Simulation summary

GGA-PBEsol gives Au7Nb (Im-3m, #229) a N(E) within ~0.2 eV of E_F of 1.425 states/eV per atom.

r²SCAN predicts that Ti2Hf2N3 (R3m, #160) has a N(E) within ~0.2 eV of E_F of 0.335 states/eV per atom, a DOS spin polarization near E_F of -26.51 % and a largest atomic spin magnetic moment of 0.266 μ_B.

GGA-PBE predicts that Al2Cu (Immm) has a N(E) within ~0.2 eV of E_F of 0.345 states/eV per atom, an average electron speed at the Fermi level of 10.82 10⁵ m/s, an isotropically averaged Drude plasma energy of 9.724 eV and a mean ρ_0 × λ over crystal directions of 6.693 10⁻¹⁶ Ω m².

LAK gives Pb5GeSi2 (Cm, #8) a N(E) within ~0.2 eV of E_F of 0.154 states/eV per atom.